Relaxed structures from a DFT study of In on P's site at the In core of the 30° Shockley partial in InP (F-43m)

They can include metastable forms and reference structures, such as a clean host or a free molecule. Learned potentials proposed many of the starting structures, and made any amorphous part.

The defect in the dipole's cell (In289P287, charge -2), relaxed in r2SCAN:
576
Lattice="22.3452 -20.4671 0.9988 21.172 20.4671 -0.9253 0 0 16.707" pbc="T T T"
P 13.007 9.769 -0.4
In 15.434 10.615 -0.279
In 29.913 10.656 -0.327
P 15.462 13.175 -0.267
In 17.975 3.825 -0.151
P 17.904 6.379 -0.225
P 25.151 6.374 -0.178
In 20.319 7.226 -0.184
In 27.553 7.231 -0.226
P 20.289 9.782 -0.208
P 27.518 9.782 -0.243
In 22.703 10.632 -0.196
P 22.703 13.187 -0.166
In 25.113 14.043 -0.19
In 17.876 14.052 -0.194
P 22.823 2.966 -0.095
In 25.223 3.82 -0.103
P 17.929 16.615 -0.127
P 25.137 16.594 -0.108
In 20.357 17.472 -0.079
In 15.866 0.43 0.009
In 22.961 0.413 0.032
P 13.532 -0.491 0.098
In 13.549 -3.044 0.263
In 27.975 -3.002 0.256
P 30.523 -7.241 0.399
P 32.968 -3.753 0.388
In 11.182 -6.563 0.46
In 32.946 -6.339 0.484
P 11.229 -4.056 0.474
P 8.74 -7.275 0.631
In 6.363 -2.994 0.774
In 35.421 -2.914 0.781
P 6.436 -0.447 1.018
In 4.095 0.445 1.025
P 42.87 -0.432 1.058
In 40.471 0.427 1.075
P 35.588 -0.367 1.215
P 4.416 2.991 1.262
In 6.883 3.783 1.372
In 35.911 3.935 1.539
P 6.93 6.356 1.451
P 35.961 6.476 1.569
In 9.365 7.187 1.629
P 9.998 -0.657 1.661
P 11.903 2.901 1.732
P 33.513 3.143 1.735
In 11.795 10.66 1.665
In 14.308 3.806 1.849
P 14.252 6.368 1.767
In 31.131 7.326 1.764
P 16.659 9.774 1.817
P 31.128 9.858 1.756
P 21.539 6.378 1.912
P 28.759 6.394 1.864
In 16.673 7.216 1.852
In 23.948 7.227 1.913
P 23.913 9.782 1.89
In 19.073 10.636 1.874
In 26.321 10.637 1.855
P 19.084 13.196 1.897
P 26.317 13.187 1.882
In 21.501 14.048 1.926
P 19.208 2.974 1.956
P 26.423 2.968 1.998
In 21.613 3.824 1.986
In 28.815 3.838 1.951
P 21.544 16.604 2.003
In 23.958 17.473 1.994
P 31.243 -0.452 2.053
P 17.017 -0.434 2.131
P 24.153 -0.448 2.145
In 12.275 0.378 2.124
In 19.397 0.425 2.12
In 26.54 0.414 2.147
In 21.928 -16.62 2.242
P 19.515 -17.483 2.275
P 22.001 -14.059 2.33
In 24.422 -13.215 2.349
P 19.579 -7.233 2.349
In 21.99 -6.394 2.339
P 21.924 -3.839 2.264
In 17.121 -2.986 2.271
In 24.335 -3 2.283
In 33.501 0.658 2.337
In 17.202 -13.178 2.393
P 24.442 -10.653 2.375
P 17.199 -10.626 2.419
In 19.609 -9.787 2.371
In 26.868 -9.823 2.435
P 26.852 -7.26 2.394
In 14.767 -6.411 2.417
P 14.741 -3.864 2.358
P 29.223 -3.85 2.371
In 31.642 -2.961 2.411
In 12.39 -9.845 2.543
In 29.275 -6.41 2.468
In 9.996 -3.116 2.494
P 31.728 -10.699 2.567
P 12.388 -7.316 2.552
P 34.16 -7.228 2.6
In 7.549 -6.415 2.739
In 36.596 -6.4 2.8
P 7.572 -3.873 2.814
P 36.648 -3.837 2.864
In 39.095 -3.005 2.983
P 2.89 -0.436 3.075
In 7.894 0.324 3.055
In 0.519 0.438 3.111
P 39.355 -0.453 3.19
In 36.969 0.38 3.268
P 8.165 2.883 3.436
P 37.094 2.965 3.56
P 10.593 6.297 3.73
In 34.77 7.298 3.679
In 10.616 3.701 3.779
P 32.348 6.516 3.833
In 13.004 7.203 3.835
P 13.009 9.781 3.771
In 32.387 3.988 3.869
P 17.907 6.373 3.948
P 27.525 9.792 3.939
In 15.433 10.631 3.89
In 29.923 10.669 3.864
P 15.456 13.195 3.9
P 15.56 2.971 3.966
P 30.043 2.967 4.015
In 17.971 3.818 4.026
P 25.157 6.379 4.006
In 20.318 7.228 3.991
In 27.56 7.241 3.958
P 20.292 9.784 3.964
In 22.704 10.638 3.977
P 22.711 13.193 4.003
In 17.879 14.044 3.991
In 25.122 14.056 3.978
P 25.165 16.606 4.05
P 22.827 2.971 4.09
In 25.228 3.824 4.084
P 17.939 16.602 4.077
In 20.363 17.467 4.108
P 27.744 -0.456 4.248
P 20.588 -0.432 4.229
In 15.763 0.422 4.18
In 22.982 0.419 4.236
In 30.133 0.389 4.199
P 23.123 -17.474 4.324
In 25.556 -16.62 4.35
In 20.716 -2.985 4.347
P 13.393 -0.452 4.258
In 18.313 -16.623 4.375
P 25.63 -14.059 4.438
In 20.798 -13.206 4.426
P 23.207 -7.243 4.435
In 18.373 -6.385 4.441
P 25.565 -3.851 4.389
P 18.317 -3.833 4.372
In 13.502 -3.003 4.42
In 27.985 -3.003 4.439
P 18.388 -14.059 4.465
In 28.07 -13.246 4.533
P 28.096 -10.673 4.531
P 20.812 -10.645 4.457
In 15.998 -9.784 4.52
In 23.228 -9.802 4.46
P 15.972 -7.236 4.509
In 25.628 -6.408 4.47
P 32.984 -3.739 4.55
P 13.596 -10.633 4.631
In 30.521 -9.814 4.637
P 30.532 -7.236 4.573
In 11.159 -6.437 4.618
P 11.141 -3.907 4.608
In 32.952 -6.326 4.661
P 8.747 -7.258 4.812
In 6.398 -2.956 4.927
In 35.463 -2.986 4.975
P 6.55 -0.421 5.116
In 4.185 0.423 5.127
In 33.609 0.646 5.145
P 42.876 -0.44 5.273
In 40.494 0.43 5.322
P 35.86 -0.485 5.394
P 4.438 2.978 5.419
In 6.918 3.73 5.528
P 6.944 6.322 5.613
In 35.966 3.907 5.674
P 35.98 6.455 5.74
P 9.801 -0.584 5.816
In 9.37 7.177 5.793
In 11.794 10.659 5.84
P 11.893 2.9 5.919
P 33.587 3.088 5.915
P 14.25 6.365 5.939
P 31.135 9.828 5.938
In 14.291 3.799 6.026
P 28.77 6.385 6.039
In 16.67 7.21 6.02
In 31.158 7.282 5.955
P 16.663 9.767 5.978
In 19.076 10.629 6.05
In 26.314 10.644 6.03
P 19.198 2.976 6.136
In 28.843 3.826 6.094
P 21.532 6.381 6.089
In 23.94 7.233 6.087
P 23.907 9.787 6.067
P 19.096 13.186 6.073
P 26.31 13.194 6.057
In 21.511 14.046 6.098
P 26.445 2.966 6.175
In 21.603 3.826 6.162
P 21.567 16.601 6.178
In 23.984 17.475 6.155
P 16.963 -0.427 6.293
P 24.194 -0.439 6.34
P 31.509 -0.384 6.259
In 12.064 0.343 6.316
In 19.352 0.425 6.29
In 26.598 0.413 6.347
In 21.925 -16.615 6.418
P 21.928 -3.834 6.449
In 17.087 -2.978 6.445
P 19.512 -17.477 6.452
P 22.003 -14.054 6.507
In 24.424 -13.207 6.525
P 24.449 -10.645 6.549
P 19.581 -7.23 6.534
In 21.993 -6.39 6.519
P 14.699 -3.835 6.524
P 29.269 -3.823 6.543
In 24.34 -2.993 6.462
In 17.211 -13.178 6.568
P 17.203 -10.625 6.603
In 19.612 -9.784 6.551
In 26.876 -9.812 6.606
P 26.87 -7.246 6.566
In 14.747 -6.383 6.592
In 29.294 -6.388 6.642
In 31.698 -2.921 6.594
P 31.73 -10.706 6.74
In 12.369 -9.794 6.717
P 12.355 -7.257 6.709
In 9.932 -2.943 6.691
P 34.159 -7.229 6.778
In 7.538 -6.394 6.908
In 36.6 -6.421 6.992
P 7.553 -3.863 6.989
P 36.656 -3.864 7.074
In 39.089 -2.992 7.174
P 2.979 -0.435 7.207
In 7.977 0.313 7.311
In 0.614 0.438 7.265
P 39.327 -0.436 7.415
In 36.941 0.471 7.482
P 8.147 2.896 7.642
P 37.114 3.021 7.751
In 34.764 7.302 7.838
In 10.592 3.714 7.945
P 10.59 6.304 7.907
P 13.011 9.77 7.943
P 32.381 6.408 8.01
In 13.002 7.197 8.006
In 29.915 10.68 8.019
P 15.548 2.975 8.144
In 32.425 3.837 8.055
P 17.898 6.38 8.127
In 27.553 7.237 8.122
P 20.287 9.786 8.146
P 27.521 9.791 8.108
In 15.443 10.596 8.06
P 15.48 13.148 8.062
P 30.04 2.984 8.197
In 17.957 3.823 8.204
In 25.223 3.825 8.245
P 25.149 6.38 8.177
In 20.311 7.229 8.17
In 22.699 10.64 8.156
P 22.705 13.195 8.187
In 17.889 14.037 8.163
In 25.116 14.058 8.154
P 25.154 16.609 8.235
P 22.82 2.97 8.261
P 17.956 16.595 8.25
In 20.384 17.462 8.284
P 13.345 -0.431 8.423
P 20.547 -0.431 8.4
P 27.89 -0.43 8.418
In 15.718 0.423 8.353
In 22.948 0.415 8.396
In 30.32 0.443 8.367
P 23.144 -17.47 8.487
In 25.575 -16.621 8.503
P 18.291 -3.825 8.548
In 20.696 -2.983 8.522
In 18.345 -16.609 8.564
P 25.64 -14.06 8.605
P 18.402 -14.048 8.643
In 20.811 -13.2 8.605
P 20.823 -10.64 8.633
In 23.238 -9.797 8.635
P 23.219 -7.238 8.608
In 18.357 -6.379 8.617
In 25.638 -6.399 8.64
P 25.584 -3.839 8.557
In 13.465 -2.976 8.6
In 28.004 -2.987 8.6
In 28.079 -13.249 8.684
P 28.098 -10.675 8.698
In 15.984 -9.774 8.693
P 15.951 -7.222 8.684
P 30.534 -7.24 8.748
P 32.987 -3.743 8.742
P 13.575 -10.615 8.798
In 30.523 -9.819 8.81
In 11.139 -6.395 8.791
In 32.954 -6.33 8.844
P 11.1 -3.869 8.772
P 8.738 -7.251 8.975
In 6.386 -2.965 9.101
In 35.46 -2.952 9.162
P 6.517 -0.419 9.293
In 4.158 0.436 9.315
P 42.995 -0.451 9.432
P 35.73 -0.414 9.507
In 40.626 0.43 9.455
P 4.423 2.988 9.598
In 6.89 3.779 9.689
P 6.93 6.353 9.789
In 35.96 3.929 9.868
P 35.978 6.472 9.902
In 9.366 7.174 9.969
In 11.792 10.636 10.013
P 9.793 -0.56 10.121
P 11.884 2.915 10.092
P 14.247 6.371 10.119
In 31.154 7.304 10.069
P 31.131 9.847 10.088
P 33.599 3.035 10.172
In 14.283 3.806 10.202
P 28.769 6.398 10.203
In 16.667 7.215 10.206
P 16.657 9.774 10.172
P 23.904 9.782 10.242
In 19.072 10.635 10.232
In 26.311 10.639 10.201
P 26.304 13.188 10.232
P 19.183 2.972 10.311
P 26.433 2.968 10.336
In 21.592 3.819 10.334
In 28.824 3.841 10.272
P 21.526 6.375 10.265
In 23.934 7.228 10.262
P 19.09 13.195 10.262
In 21.507 14.052 10.284
In 23.989 17.479 10.345
P 21.568 16.609 10.373
P 16.899 -0.422 10.489
P 24.193 -0.443 10.475
P 31.483 -0.423 10.528
In 12.062 0.366 10.506
In 19.305 0.419 10.469
In 26.592 0.412 10.451
P 19.551 -17.474 10.628
In 21.957 -16.617 10.591
P 21.933 -3.835 10.611
In 17.061 -2.972 10.625
In 24.346 -2.996 10.628
P 22.018 -14.056 10.683
In 17.216 -13.173 10.739
In 24.436 -13.213 10.697
P 24.449 -10.652 10.725
In 19.616 -9.783 10.72
P 26.857 -7.256 10.74
P 19.586 -7.229 10.697
In 21.997 -6.39 10.688
P 14.662 -3.817 10.709
P 29.236 -3.844 10.715
P 17.206 -10.621 10.765
In 26.873 -9.821 10.774
In 14.729 -6.367 10.771
In 29.28 -6.41 10.815
In 31.662 -2.983 10.785
P 31.723 -10.714 10.918
In 12.359 -9.756 10.892
P 12.323 -7.204 10.903
In 9.911 -2.94 10.874
P 34.154 -7.261 10.952
In 33.826 0.574 10.962
In 36.605 -6.475 11.135
In 7.532 -6.412 11.077
P 7.548 -3.88 11.157
P 36.655 -3.944 11.209
In 39.073 -3.032 11.343
P 3.004 -0.429 11.435
In 7.881 0.397 11.401
P 39.494 -0.49 11.521
In 0.608 0.426 11.5
In 37.194 0.485 11.48
P 8.11 2.943 11.81
P 37.181 3.045 11.888
In 34.772 7.305 12
In 10.571 3.713 12.109
P 10.584 6.303 12.092
P 13.006 9.77 12.128
In 32.354 4.003 12.171
P 32.347 6.529 12.166
In 13 7.196 12.189
In 29.924 10.674 12.191
P 15.529 2.964 12.324
P 17.892 6.367 12.308
P 25.154 6.38 12.347
In 20.307 7.222 12.348
In 27.555 7.246 12.291
P 20.286 9.78 12.323
P 27.524 9.798 12.282
In 15.432 10.62 12.253
In 22.7 10.636 12.334
P 15.453 13.18 12.266
In 25.122 14.055 12.334
P 22.818 2.968 12.429
P 30.019 2.99 12.363
In 17.948 3.81 12.385
In 25.217 3.824 12.413
P 22.711 13.193 12.364
In 17.871 14.045 12.351
P 17.93 16.606 12.445
P 25.172 16.612 12.42
P 20.57 -0.437 12.54
In 22.965 0.415 12.542
In 30.116 0.423 12.504
In 20.357 17.47 12.466
P 27.746 -0.458 12.577
In 15.648 0.414 12.571
P 23.137 -17.479 12.682
In 18.385 -16.565 12.728
In 25.566 -16.634 12.691
P 25.57 -3.85 12.735
P 18.304 -3.833 12.701
In 20.706 -2.988 12.686
P 13.228 -0.429 12.691
P 25.628 -14.073 12.791
P 18.421 -14.014 12.816
In 20.83 -13.184 12.779
P 20.827 -10.629 12.807
In 23.242 -9.795 12.81
P 15.964 -7.23 12.837
P 23.214 -7.239 12.784
In 18.368 -6.384 12.782
In 25.634 -6.408 12.819
In 13.453 -2.973 12.806
In 27.991 -3.008 12.783
In 28.058 -13.249 12.864
P 28.071 -10.686 12.878
P 13.589 -10.621 12.944
In 15.996 -9.778 12.858
P 30.476 -7.296 12.928
P 32.874 -3.892 12.908
In 30.496 -9.859 12.989
In 32.894 -6.439 13.018
In 11.111 -6.339 13.005
P 11.045 -3.772 13.027
P 8.731 -7.25 13.155
In 35.323 -3.122 13.242
In 6.42 -3.003 13.282
In 35.585 -0.46 13.433
P 6.657 -0.447 13.488
In 4.25 0.425 13.525
P 42.884 -0.436 13.638
In 40.484 0.43 13.709
P 4.435 2.983 13.783
In 6.878 3.817 13.874
In 35.979 3.91 14.01
P 6.927 6.379 13.97
P 35.975 6.463 14.068
In 33.379 0.794 14.246
In 9.366 7.184 14.153
In 11.794 10.645 14.201
P 11.837 2.877 14.284
P 33.515 3.285 14.31
P 14.232 6.345 14.302
In 31.134 7.317 14.272
P 16.652 9.763 14.348
P 31.127 9.854 14.273
In 14.267 3.776 14.387
In 28.801 3.847 14.437
P 21.533 6.375 14.44
P 28.756 6.401 14.379
In 16.657 7.202 14.383
In 23.942 7.224 14.437
P 23.906 9.778 14.419
In 19.069 10.626 14.408
In 26.313 10.63 14.38
P 19.089 13.185 14.432
P 26.301 13.18 14.416
P 19.2 2.971 14.484
P 26.415 2.969 14.511
In 21.606 3.82 14.511
In 21.506 14.046 14.457
P 21.563 16.604 14.537
In 23.979 17.475 14.521
P 16.983 -0.438 14.61
In 19.37 0.42 14.616
In 26.534 0.415 14.644
P 24.149 -0.451 14.653
P 31.247 -0.432 14.674
P 19.523 -17.471 14.817
In 21.939 -16.621 14.78
P 21.924 -3.84 14.786
In 17.098 -2.988 14.787
In 24.335 -3.002 14.805
P 22.009 -14.058 14.865
In 17.21 -13.17 14.913
In 24.427 -13.213 14.879
P 24.444 -10.652 14.905
P 17.203 -10.62 14.941
In 19.614 -9.784 14.897
P 26.853 -7.256 14.924
P 19.581 -7.231 14.873
In 14.756 -6.405 14.934
In 21.992 -6.394 14.865
P 14.712 -3.858 14.854
P 29.236 -3.838 14.905
In 12.098 0.378 14.883
In 12.376 -9.813 15.042
In 26.869 -9.821 14.962
P 12.361 -7.275 15.025
In 29.275 -6.405 14.999
In 31.673 -2.973 14.951
P 31.725 -10.707 15.099
P 34.153 -7.252 15.136
In 7.532 -6.438 15.269
In 9.931 -3.099 15.257
In 36.59 -6.414 15.354
P 7.526 -3.9 15.373
P 36.603 -3.863 15.403
In 39.024 -2.977 15.512
P 2.988 -0.432 15.582
In 0.601 0.43 15.638
P 39.142 -0.401 15.727
In 7.663 0.421 15.694
In 36.726 0.603 15.817
P 8.09 2.95 15.98
P 9.941 -0.637 16.116
P 37.097 3.105 16.133
In 34.771 7.285 16.183
In 10.567 3.714 16.317
P 10.578 6.301 16.271
In 32.308 4.012 16.421
P 32.335 6.539 16.365
In 12.997 7.194 16.37
P 15.565 2.968 16.495
P 29.977 3.01 16.54
P 20.567 -0.436 16.73
In 30.046 0.459 16.713
P 27.692 -0.456 16.76
P 23.14 -17.477 16.859
In 18.345 -16.584 16.916
In 25.567 -16.625 16.873
P 25.558 -3.853 16.915
P 18.311 -3.836 16.884
In 20.711 -2.988 16.867
P 25.634 -14.063 16.967
P 18.395 -14.029 16.995
In 20.808 -13.194 16.956
P 20.816 -10.637 16.986
In 15.992 -9.789 17.041
In 23.232 -9.801 16.99
P 15.967 -7.24 17.022
P 23.205 -7.244 16.963
In 18.37 -6.389 16.962
In 25.624 -6.411 17
In 28.067 -13.239 17.058
P 28.091 -10.669 17.062
P 13.587 -10.636 17.127
In 30.518 -9.818 17.166
